{"compound": "ErIrGe3", "space_group": "#107", "method": "BEEF-vdW", "average DOS within approximately ±0.4 eV of the Fermi level [states/eV per atom]": 1.146, "spin polarisation in the vicinity of the Fermi level [%]": -72.76, "largest on-site spin moment [μB]": 2.352}
{"compound": "A15 Ti3Au", "method": "AM05", "average DOS within approximately ±0.4 eV of the Fermi level [states/eV per atom]": 1.103}